Cl diffusion along the Σ13 (320)[001] symmetric tilt grain boundary in fcc Cu
functional: PBEsol
remark: the same calculation in r2SCAN missed its lab check
migration barrier of the pair of substitutional Cl and a vacancy on Cu sites (along [001]): 1.18 eV
migration barrier of the pair of substitutional Cl and a vacancy on Cu sites (along [2-30]): 1.51 eV